Task: estimate the DFT (PBEsol) result for MgCd3Sn2O8 in Pm, No. 6.
Answer: conduction-band effective mass 0.18 m_e

Task: estimate the DFT (r2SCAN) result for V6Cr4MoIn in Immm, No. 71.
Answer: calculated density 7.512 g/cm^3, mean nearest-neighbor separation 2.475 angstrom, a-axis length 4.301 angstrom, lattice parameter b 5.971 angstrom, c 12.47 angstrom and average bond length from Cr to its 8 closest atoms 2.561 angstrom

Q: What does DFT (PBEsol) give for a H(i)⁰ center in SrZn3Ga9 in P-1, No. 2 (26-atom supercell)?
A: The density of electronic states g(E) within roughly 0.4 eV on either side of the Fermi level is 0.327 states/eV per atom.

Q: What does rev-vdW-DF2 give for Sc6AsP2Sb3 in C2/m, No. 12?
A: The calculated band-gap energy is 0.00 eV.

Q: What does HSE03 give for the (110) face of Co3Ga2 in P4/mmm, No. 123 (4.0 Å thick layer) (remark: doubtful: the cells may be in different spin or electronic states, so their differences needn't come from the stated change)?
A: The density of electronic states g(E) within roughly 0.2 eV on either side of the Fermi level is 0.225 states/eV per atom, the spin polarisation near the Fermi level is 12.33 % and the maximum local spin moment is 2.045 μ_B.

Q: What does DFT (r2SCAN) give for CrTiZrN3 in I4mm, No. 107?
A: The enthalpy of formation is -1.50 eV atom⁻¹.

Q: What does hybrid DFT (HSE06) give for the (001) face of NaReF6 in Fm-3m, No. 225 (12.6 Å thick layer)?
A: The net magnetization is 0.25 μ_B/atom.

Task: estimate the rVV10 result for a nanosheet of GaCl (gallium monochloride) in C2/m, No. 12 (4-layer).
Answer: calculated minimum vertical band gap 0.163 eV

Q: What does HISS give for the (11-20) face of Li4SrAs2 in R-3m, No. 166 (4.4 Å thick layer) (remark: doubtful: it includes the strain energy of another functional's geometry)?
A: The surface energy σ is 0.66 J m⁻².

Q: What does SOGGA11 give for a W(Mo) center (site 2 of 2) in Y3MoO6 in R-3, No. 148 (on 1 of 4 sublattice sites) (remark: doubtful: the moment doesn't fit the electron count, so bands are partly filled on this k-mesh)?
A: The total magnetization of the cell is 3.648 μ_B and the maximum local spin moment is 2.333 μ_B.

Task: estimate the DFT (r2SCAN) result for CuFeBr2I2 in C2, No. 5 (remark: not the ground state).
Answer: maximum local spin moment 3.695 μ_B

Task: estimate the TM result for the (110) surface of SrScCuSeTe2 in Cmcm (4.0 Å film) (remark: doubtful: it includes the strain energy of another functional's geometry).
Answer: surface energy σ 0.69 J m⁻²

Task: estimate the HISS result for a nanosheet of Ta2Mo3S5Se5 in Cm, No. 8 (2-layer) (remark: doubtful).
Answer: work function Φ 5.91 eV

Q: What does DFT-LDA give for the (10-10) face of Pb5CdS6 in P-3m1, No. 164 (10.7 Å thick layer) (remark: doubtful: it includes the strain energy of another functional's geometry)?
A: The surface energy σ is 0.59 J m⁻².

Q: What does MGGAC give for the (110) face of MgC2 (magnesium acetylide) in P42/mnm, No. 136 (11.1 Å thick layer)?
A: The electron affinity (EA) is 3.64 eV.

Q: What does DFT (r2SCAN) give for the (010) face of Ti2Ta2Zn in Fmmm, No. 69 (6.5 Å thick layer)?
A: The mean nearest-neighbor separation is 2.735 angstrom, the film thickness t from the outermost nuclear positions is 4.330 angstrom and the shortest nearest-neighbor distance is 2.549 angstrom.

Q: What does hybrid DFT (HSE06) give for the (010) face of Fe2Pt2PdNi in Cm, No. 8 (3.8 Å thick layer)?
A: The density of electronic states g(E) within roughly 0.2 eV on either side of the Fermi level is 0.368 states/eV per atom, the spin polarisation near the Fermi level is -29.75 % and the maximum local spin moment is 3.560 μ_B.

Q: What does optB88-vdW give for a V(Sb)⁰ center (site 2 of 3) in Sr2PtNi3Sb4 in P-4m2, No. 115 (30-atom supercell)?
A: The density of electronic states g(E) within roughly 0.4 eV on either side of the Fermi level is 0.601 states/eV per atom.

Task: estimate the MS1 result for Ru substituting for In in InTe in Fm-3m (1 in 16) (remark: doubtful: it includes the strain energy of another functional's geometry).
Answer: substitution energy E_sub 0.49 eV

Task: estimate the r2SCAN+rVV10 result for the (100) face of CoNi3Al3 in Imm2, No. 44 (5.3 Å thick layer).
Answer: density of electronic states g(E) within roughly 0.2 eV on either side of the Fermi level 0.572 states/eV per atom, spin polarisation near the Fermi level -17.97 % and maximum local spin moment 1.962 μ_B

Task: estimate the hybrid DFT (HSE06) result for a Hf(Sn) center in ilmenite-type cadmium metastannate (on 1 of 8 sublattice sites).
Answer: substitution energy E_sub -5.45 eV

Task: estimate the DFT (r2SCAN) result for the (010) face of In4GaTe3Se2 in R3m, No. 160 (8.4 Å thick layer) (remark: doubtful: it includes the strain energy of another functional's geometry).
Answer: surface energy σ 0.18 J m⁻²

Task: estimate the DFT (r2SCAN) result for a Ti(i)⁰ center in Ti6N in P-31m, No. 162 (28-atom supercell).
Answer: largest displacement of a host atom 0.479 angstrom

Q: What does HSE06+D3(BJ) give for a S(Ga)⁰ center (next to 1 In and 3 S) in In6Ga2Se7S in P3m1, No. 156 (48-atom supercell)?
A: The calculated largest energy gap near the Fermi level is 1.050 eV and the calculated gap between the highest occupied and lowest unoccupied levels is 0.000 eV.

Q: What does SG4 give for NbNi5 in F-43m, No. 216?
A: The density of electronic states g(E) within roughly 0.4 eV on either side of the Fermi level is 0.985 states/eV per atom.

Q: What does HSE12 give for the (110) face of ordered Cd0.5Zn0.5Te in Pmc21, No. 26 (7.7 Å thick layer) (remark: doubtful: it includes the strain energy of another functional's geometry)?
A: The surface energy σ is 0.22 J m⁻².

Q: What does DFT (r2SCAN) give for the (11-20) face of LaYNi4Sn2 in P-6m2, No. 187 (8.7 Å thick layer)?
A: The surface energy σ is 1.32 J m⁻².

Task: estimate the DFT (r2SCAN) result for a Mg(Y) center in hexagonal yttrium disilicide (on 1 of 8 sublattice sites).
Answer: a-axis length 4.082 angstrom, c 3.949 angstrom, ⟨dNN⟩ (dopant site, 12-fold coordination) 3.049 angstrom and change in cell volume per atom -0.809 %

Q: What does MS-B86bl give for the (100) face of IrRh3 in I4/mmm, No. 139 (7.6 Å thick layer)?
A: The work function Φ is 5.14 eV.

Q: What does r2SCAN+rVV10 give for CoPdP in P4/nmm, No. 129?
A: The mean atomic volume is 12.3 Å3/atom.

Task: estimate the DFT (PBEsol) result for the (11-20) face of NbCu2 in P6/mmm, No. 191 (6.4 Å thick layer).
Answer: work function Φ 4.87 eV

Q: What does DFT (PBEsol) give for a V(Ag)⁰ center in Zr6AgIn in Pm-3, No. 200 (32-atom host supercell, chemical potentials taken from the elemental phases)?
A: The defect formation energy is 3.14 eV.